First-principles data

B substituting for Si at the (103)[010] symmetric tilt grain boundary in C11b WSi2, one solute atom per 1.00 nm²
functional: DFT (r2SCAN)
remark: not checked against measurements
free-surface segregation energy from a substitutional site in bulk WSi2 (negative if bound) (solute at its most stable site on either fracture surface): -0.55 eV

Ni substituting for Si at the coincidence interface of tetragonal WSi2(110) with Ti-terminated TiN(111), interfacial solute density of one atom per 0.71 nm², 4:9 surface cells in coincidence at 0.2°, TiN side strained by 1.2% and 0.4%
functional: DFT (r2SCAN)
remark: not checked against measurements; an idealized interface, with no sites tried inside the TiN; the conductor would break within itself first
free-surface segregation energy from a substitutional site in bulk WSi2 (negative if bound) (solute on the TiN fracture surface): 0.50 eV